{"compound": "Ni9Fe2As", "space_group": "P4/mmm", "system": "at a pressure of 2.5 GPa", "method": "r²SCAN", "volume [Å³/atom]": 11}